| compound | system | functional | shortest nonbonded distance from H of the adsorbed species to Si of the substrate surface [Å] |
|---|---|---|---|
| atomic H adsorbed on α-quartz SiO2(0001) with 9.7 F per nm² | 0.70 adsorbates per nm² | r2SCAN+rVV10 | 3.23 |